According to PBEsol+D3, BaSrO4 in I422 has a directional harmonic mean hole mass ⟨1/m_h*⟩⁻¹ of 1.201 m_0.
According to PBEsol, alpha-Ta2C in P-3m1 (-1.2% biaxial strain in the (0001) plane) has a lowest optical phonon frequency at Γ (imaginary shown as negative) of 129.3 cm-1.
In experiments on Ti2O3 (R-3c), the formation enthalpy is -1519.8 kJ/mol (298 K). At the PBE level, corundum-type titanium(III) oxide in R-3c shows a ΔH_f of -2.91 eV per atom.
According to PBEsol, Zr2Ti2VN5 in R-3m has a ΔH_f of -1.75 eV per atom.